Relaxed structures from a DFT study of Hf(CpH)(NH2)Cl adsorbed on Hf/N-terminated HfN(100)

They can include metastable forms and reference structures, such as a clean host or a free molecule. Learned potentials proposed many of the starting structures, and made any amorphous part.

A slab (C5ClH8Hf41N41), relaxed in rev-vdW-DF2 with the first 40 atoms held:
96
Lattice="10.1277 0 0 0 10.1277 0 0 0 25" pbc="T T F"
N 0.01 0 6
Hf 5.074 0 6
N 3.048 1.013 6
Hf 8.112 1.013 6
Hf 1.023 2.026 6
N 6.087 2.026 6
Hf 4.061 3.038 6
N 9.125 3.038 6
N 2.035 4.051 6
Hf 7.099 4.051 6
Hf 0.01 5.064 6
N 5.074 5.064 6
Hf 3.048 6.077 6
N 8.112 6.077 6
N 1.023 7.089 6
Hf 6.087 7.089 6
N 4.061 8.102 6
Hf 9.125 8.102 6
Hf 2.035 9.115 6
N 7.099 9.115 6
Hf 0.01 0 8.265
N 5.074 0 8.265
Hf 3.048 1.013 8.265
N 8.112 1.013 8.265
N 1.023 2.026 8.265
Hf 6.087 2.026 8.265
N 4.061 3.038 8.265
Hf 9.125 3.038 8.265
Hf 2.035 4.051 8.265
N 7.099 4.051 8.265
N 0.01 5.064 8.265
Hf 5.074 5.064 8.265
N 3.048 6.077 8.265
Hf 8.112 6.077 8.265
Hf 1.023 7.089 8.265
N 6.087 7.089 8.265
Hf 4.061 8.102 8.265
N 9.125 8.102 8.265
N 2.035 9.115 8.265
Hf 7.099 9.115 8.265
N 3.049 1.008 10.55
Hf 8.131 1.002 10.515
Hf 1.028 1.991 10.525
Hf 4.053 3.019 10.516
Hf 7.105 4.054 10.519
Hf 0.018 5.076 10.524
Hf 3.039 6.103 10.513
Hf 6.085 7.094 10.521
Hf 9.156 8.106 10.529
N 0.003 10.124 10.545
Hf 5.053 10.117 10.525
N 6.094 2.019 10.559
N 9.134 3.035 10.56
N 2.038 4.049 10.557
N 5.065 5.06 10.555
N 8.118 6.085 10.563
N 1.027 7.089 10.578
N 4.059 8.107 10.581
Hf 2.03 9.121 10.639
N 7.103 9.115 10.565
Hf 6.096 2.029 12.7
Hf 9.123 3.051 12.7
Hf 2.046 4.036 12.688
Hf 5.092 5.045 12.691
Hf 8.102 6.068 12.71
Hf 7.102 9.113 12.7
N 5.111 0.002 12.803
Hf 10.11 0.017 12.849
N 8.093 1.022 12.806
Hf 3.085 1.055 12.81
N 1.017 2.048 12.815
N 4.086 3.07 12.798
N 7.105 4.043 12.848
N 0.011 5.048 12.836
N 3.07 6.045 12.755
Hf 4.104 8.065 12.809
N 9.114 8.089 12.824
N 2.027 9.118 12.829
Hf 1.014 7.045 12.861
N 6.101 7.079 12.856
H 1.589 5.916 14.895
Hf 2.089 9.193 14.972
N 0.026 9.986 15.104
H 4.016 6.636 15.247
C 1.704 6.931 15.317
Cl 3.262 1.227 15.46
H 9.434 9.376 15.504
H 10.113 0.74 15.628
C 3.191 7.289 15.556
H 10.081 7.403 16.593
C 1.006 7.087 16.686
C 3.199 8.003 16.81
H 4.085 8.481 17.233
H 1.004 6.153 17.296
C 1.908 8.142 17.314
H 1.666 8.689 18.225

A slab (C5ClH8Hf41N41), relaxed in rev-vdW-DF2 with the first 40 atoms held:
96
Lattice="10.1277 0 0 0 10.1277 0 0 0 25" pbc="T T F"
N 0.01 0 6
Hf 5.074 0 6
N 3.048 1.013 6
Hf 8.112 1.013 6
Hf 1.023 2.026 6
N 6.087 2.026 6
Hf 4.061 3.038 6
N 9.125 3.038 6
N 2.035 4.051 6
Hf 7.099 4.051 6
Hf 0.01 5.064 6
N 5.074 5.064 6
Hf 3.048 6.077 6
N 8.112 6.077 6
N 1.023 7.089 6
Hf 6.087 7.089 6
N 4.061 8.102 6
Hf 9.125 8.102 6
Hf 2.035 9.115 6
N 7.099 9.115 6
Hf 0.01 0 8.265
N 5.074 0 8.265
Hf 3.048 1.013 8.265
N 8.112 1.013 8.265
N 1.023 2.026 8.265
Hf 6.087 2.026 8.265
N 4.061 3.038 8.265
Hf 9.125 3.038 8.265
Hf 2.035 4.051 8.265
N 7.099 4.051 8.265
N 0.01 5.064 8.265
Hf 5.074 5.064 8.265
N 3.048 6.077 8.265
Hf 8.112 6.077 8.265
Hf 1.023 7.089 8.265
N 6.087 7.089 8.265
Hf 4.061 8.102 8.265
N 9.125 8.102 8.265
N 2.035 9.115 8.265
Hf 7.099 9.115 8.265
N 3.043 1.015 10.543
Hf 8.085 1.012 10.516
Hf 1.042 2.014 10.509
Hf 4.075 3.008 10.526
Hf 7.093 4.037 10.521
Hf 0.011 5.065 10.521
Hf 3.061 6.092 10.522
Hf 6.085 7.111 10.525
Hf 9.123 8.104 10.521
Hf 2.069 9.123 10.525
N 0.013 0.001 10.559
Hf 5.065 0.003 10.641
N 6.085 2.025 10.572
N 9.131 3.03 10.554
N 2.047 4.053 10.558
N 5.076 5.06 10.564
N 8.106 6.076 10.561
N 1.029 7.095 10.561
N 4.069 8.102 10.553
N 7.094 9.118 10.583
Hf 0.022 0.001 12.691
Hf 9.147 3.046 12.69
Hf 2.032 4.059 12.696
Hf 5.079 5.067 12.702
Hf 8.126 6.062 12.706
Hf 1.018 7.082 12.706
N 5.069 0.002 12.837
Hf 3.024 1.028 12.849
N 8.151 1.015 12.768
N 1.007 2.035 12.8
N 4.063 3.058 12.822
N 7.114 4.064 12.832
N 0.02 5.062 12.85
N 3.039 6.039 12.803
N 6.109 7.06 12.801
Hf 4.05 8.051 12.813
N 2.018 9.104 12.817
Hf 7.155 9.099 12.797
Hf 6.117 2.055 12.86
N 9.142 8.098 12.854
H 7.314 2.383 14.903
Hf 5.056 10.068 14.99
N 3.146 1.061 15.095
C 6.575 1.675 15.323
H 8.217 0.024 15.365
H 3.174 1.987 15.531
Cl 4.055 7.819 15.466
H 2.428 0.526 15.596
C 7.208 0.314 15.668
H 5.05 2.811 16.464
C 5.942 2.185 16.638
C 6.594 10.041 16.902
C 5.634 0.847 17.302
H 6.638 2.794 17.262
H 6.758 9.074 17.383
H 5.011 0.736 18.189

A slab (C5ClH8Hf41N41), relaxed in rev-vdW-DF2 with the first 40 atoms held:
96
Lattice="10.1277 0 0 0 10.1277 0 0 0 25" pbc="T T F"
N 0.01 0 6
Hf 5.074 0 6
N 3.048 1.013 6
Hf 8.112 1.013 6
Hf 1.023 2.026 6
N 6.087 2.026 6
Hf 4.061 3.038 6
N 9.125 3.038 6
N 2.035 4.051 6
Hf 7.099 4.051 6
Hf 0.01 5.064 6
N 5.074 5.064 6
Hf 3.048 6.077 6
N 8.112 6.077 6
N 1.023 7.089 6
Hf 6.087 7.089 6
N 4.061 8.102 6
Hf 9.125 8.102 6
Hf 2.035 9.115 6
N 7.099 9.115 6
Hf 0.01 0 8.265
N 5.074 0 8.265
Hf 3.048 1.013 8.265
N 8.112 1.013 8.265
N 1.023 2.026 8.265
Hf 6.087 2.026 8.265
N 4.061 3.038 8.265
Hf 9.125 3.038 8.265
Hf 2.035 4.051 8.265
N 7.099 4.051 8.265
N 0.01 5.064 8.265
Hf 5.074 5.064 8.265
N 3.048 6.077 8.265
Hf 8.112 6.077 8.265
Hf 1.023 7.089 8.265
N 6.087 7.089 8.265
Hf 4.061 8.102 8.265
N 9.125 8.102 8.265
N 2.035 9.115 8.265
Hf 7.099 9.115 8.265
Hf 8.117 1.015 10.52
Hf 1.032 2.037 10.526
Hf 4.049 3.061 10.515
Hf 7.098 4.053 10.516
Hf 0.042 5.067 10.532
N 1.014 7.086 10.542
Hf 6.065 7.084 10.521
Hf 9.144 8.09 10.513
Hf 2.044 9.078 10.526
Hf 5.066 10.108 10.517
N 3.048 1.007 10.559
N 6.077 2.02 10.552
N 9.131 3.045 10.556
N 2.041 4.051 10.584
N 5.068 5.069 10.581
Hf 3.041 6.081 10.646
N 8.115 6.076 10.561
N 4.062 8.099 10.559
N 7.107 9.108 10.559
N 0.019 10.124 10.559
Hf 0.004 0.009 12.698
Hf 3.058 0.999 12.693
Hf 6.105 2.009 12.691
Hf 9.112 3.028 12.702
Hf 8.118 6.072 12.697
Hf 7.106 9.117 12.698
N 5.093 0.024 12.803
N 8.116 1.002 12.849
N 1.024 2.002 12.834
N 4.082 3.009 12.754
Hf 5.131 5.029 12.784
N 10.119 5.048 12.827
Hf 1.002 7.107 12.849
N 6.127 7.092 12.797
Hf 4.095 8.122 12.823
N 9.106 8.109 12.798
N 2.032 9.135 12.81
Hf 2.017 4.002 12.862
N 7.111 4.04 12.855
N 3.05 6.066 12.857
H 4.029 2.681 14.986
Hf 3.045 6.022 15.015
N 1.077 7.077 15.078
H 1.321 3.173 15.329
C 2.189 3.821 15.528
H 1.18 8.001 15.514
Cl 4.191 8.227 15.466
H 0.309 6.609 15.564
C 3.541 3.145 15.851
C 4.277 4.384 16.374
H 3.429 2.377 16.653
H 5.327 4.348 16.669
C 2.021 4.73 16.706
H 1.071 5.069 17.115
C 3.294 5.028 17.213
H 3.502 5.73 18.023

A slab (C5ClH8Hf41N41), relaxed in rev-vdW-DF2 with the first 40 atoms held:
96
Lattice="10.1277 0 0 0 10.1277 0 0 0 25" pbc="T T F"
N 0.01 0 6
Hf 5.074 0 6
N 3.048 1.013 6
Hf 8.112 1.013 6
Hf 1.023 2.026 6
N 6.087 2.026 6
Hf 4.061 3.038 6
N 9.125 3.038 6
N 2.035 4.051 6
Hf 7.099 4.051 6
Hf 0.01 5.064 6
N 5.074 5.064 6
Hf 3.048 6.077 6
N 8.112 6.077 6
N 1.023 7.089 6
Hf 6.087 7.089 6
N 4.061 8.102 6
Hf 9.125 8.102 6
Hf 2.035 9.115 6
N 7.099 9.115 6
Hf 0.01 0 8.265
N 5.074 0 8.265
Hf 3.048 1.013 8.265
N 8.112 1.013 8.265
N 1.023 2.026 8.265
Hf 6.087 2.026 8.265
N 4.061 3.038 8.265
Hf 9.125 3.038 8.265
Hf 2.035 4.051 8.265
N 7.099 4.051 8.265
N 0.01 5.064 8.265
Hf 5.074 5.064 8.265
N 3.048 6.077 8.265
Hf 8.112 6.077 8.265
Hf 1.023 7.089 8.265
N 6.087 7.089 8.265
Hf 4.061 8.102 8.265
N 9.125 8.102 8.265
N 2.035 9.115 8.265
Hf 7.099 9.115 8.265
N 0.019 0.003 10.543
Hf 5.095 0.006 10.521
Hf 0.99 2.022 10.532
Hf 4.062 3.037 10.516
Hf 7.111 4.029 10.515
Hf 0.001 5.052 10.526
Hf 3.043 6.074 10.521
Hf 6.095 7.109 10.517
Hf 9.116 8.139 10.525
Hf 2.016 9.127 10.513
N 3.045 1.014 10.561
Hf 8.12 1.009 10.645
N 6.092 2.02 10.581
N 9.119 3.038 10.584
N 2.029 4.045 10.556
N 5.083 5.069 10.552
N 8.112 6.082 10.559
N 1.013 7.093 10.559
N 4.053 8.109 10.559
N 7.098 9.118 10.56
Hf 3.042 1.017 12.697
Hf 2.048 4.062 12.702
Hf 5.055 5.081 12.691
Hf 8.102 6.09 12.693
Hf 1.028 7.08 12.698
Hf 4.054 8.1 12.698
N 1.041 2.041 12.827
Hf 6.029 2.06 12.785
N 7.079 4.081 12.753
N 0.008 5.087 12.834
N 3.045 6.087 12.85
N 6.067 7.065 12.803
N 9.128 8.082 12.81
N 2.055 9.108 12.798
Hf 7.066 9.095 12.823
Hf 0.031 10.11 12.85
N 5.034 10.126 12.797
N 8.11 1.023 12.856
N 4.049 3.05 12.856
Hf 9.143 3.087 12.862
Hf 8.113 1.067 15.014
H 7.127 4.409 14.985
N 10.082 0.014 15.079
H 9.834 3.918 15.337
C 8.965 3.269 15.531
Cl 6.968 8.989 15.465
H 9.981 9.218 15.516
H 0.722 0.485 15.565
C 7.612 3.943 15.851
C 6.875 2.703 16.369
C 9.13 2.359 16.709
H 5.824 2.739 16.661
H 7.721 4.71 16.654
H 10.078 2.02 17.121
C 7.855 2.06 17.211
H 7.644 1.358 18.02

A slab (C5ClH8Hf41N41), relaxed in rev-vdW-DF2 with the first 40 atoms held:
96
Lattice="10.1277 0 0 0 10.1277 0 0 0 25" pbc="T T F"
N 0.01 0 6
Hf 5.074 0 6
N 3.048 1.013 6
Hf 8.112 1.013 6
Hf 1.023 2.026 6
N 6.087 2.026 6
Hf 4.061 3.038 6
N 9.125 3.038 6
N 2.035 4.051 6
Hf 7.099 4.051 6
Hf 0.01 5.064 6
N 5.074 5.064 6
Hf 3.048 6.077 6
N 8.112 6.077 6
N 1.023 7.089 6
Hf 6.087 7.089 6
N 4.061 8.102 6
Hf 9.125 8.102 6
Hf 2.035 9.115 6
N 7.099 9.115 6
Hf 0.01 0 8.265
N 5.074 0 8.265
Hf 3.048 1.013 8.265
N 8.112 1.013 8.265
N 1.023 2.026 8.265
Hf 6.087 2.026 8.265
N 4.061 3.038 8.265
Hf 9.125 3.038 8.265
Hf 2.035 4.051 8.265
N 7.099 4.051 8.265
N 0.01 5.064 8.265
Hf 5.074 5.064 8.265
N 3.048 6.077 8.265
Hf 8.112 6.077 8.265
Hf 1.023 7.089 8.265
N 6.087 7.089 8.265
Hf 4.061 8.102 8.265
N 9.125 8.102 8.265
N 2.035 9.115 8.265
Hf 7.099 9.115 8.265
Hf 5.064 0.017 10.515
Hf 8.114 1.012 10.516
Hf 1.053 2.03 10.534
N 2.026 4.047 10.546
Hf 7.08 4.048 10.519
Hf 0.028 5.05 10.512
Hf 3.056 6.039 10.526
Hf 6.078 7.072 10.516
Hf 9.128 8.103 10.52
Hf 2.044 9.127 10.526
N 0.016 0.002 10.557
N 3.054 1.016 10.581
N 6.08 2.029 10.581
Hf 4.05 3.042 10.636
N 9.127 3.039 10.56
N 5.076 5.059 10.562
N 8.12 6.069 10.554
N 1.03 7.088 10.558
N 4.06 8.094 10.559
N 7.09 9.11 10.55
Hf 9.125 3.031 12.698
Hf 8.118 6.077 12.696
Hf 1.017 7.097 12.698
Hf 4.074 8.085 12.694
Hf 7.115 9.094 12.692
Hf 10.125 10.121 12.706
Hf 3.05 0.961 12.84
N 1.002 2.01 12.829
Hf 6.143 1.996 12.76
N 7.127 4.046 12.802
Hf 2.002 4.069 12.85
Hf 5.107 5.094 12.815
N 10.117 5.069 12.798
N 3.048 6.093 12.8
N 6.105 7.104 12.807
N 2.034 9.092 12.824
N 5.093 10.091 12.781
N 8.121 1.002 12.857
N 4.067 3.04 12.873
N 9.131 8.093 12.851
H 3.074 9.931 14.961
Hf 3.943 2.995 15.085
N 2.14 4.259 15.081
H 5.68 0.336 15.335
C 3.466 0.725 15.428
H 2.309 5.232 15.365
Cl 5.26 5.128 15.452
H 1.374 3.894 15.649
C 4.851 0.834 15.837
H 1.618 1.498 16.426
C 2.706 1.575 16.361
C 4.952 1.711 16.928
H 5.893 1.964 17.416
C 3.578 1.851 17.59
H 3.406 2.858 18.02
H 3.452 1.137 18.443
